First-principles data

| Crystal | Space group | System | Method | Spectral reflectance at 589 nm [%] | n at 589 nm | Extinction coefficient κ (λ = 589 nm) | n at 193 nm | Extinction coefficient κ (λ = 193 nm) |
|---|---|---|---|---|---|---|---|---|
| rhombohedral LaCuO3 | - | -3% uniaxial strain along [0001] | PBEsol | 42.10 | 1.484 | 2.020 | 2.049 | 0.791 |
| InB4P3Sb2 | R3m | on the lattice of InB4P3As2 | r2SCAN+rVV10 | 38.10 | 2.723 | 1.933 | 2.593 | 2.997 |
| CaFePtSi2 | #119 | - | PBEsol | 45.65 | 2.731 | 2.485 | 1.841 | 1.872 |
| Hf4NbGa3 | #139 | on the lattice of Ti4NbGa3 | r²SCAN | 60.70 | 5.111 | 3.830 | 1.380 | 2.281 |